First-principles data

When trigonal CaAg2S2 (P-3m1) is calculated with revTPSS, the calculated smallest direct gap is 0.901 eV. We ran HSE06 on BaMgSF2 (P4mm) and found that its calculated smallest direct gap is 4.477 eV.